Simulation summary

r²SCAN+D4 gives kagome Bi5Ti3Cs a compression modulus of 29 GPa.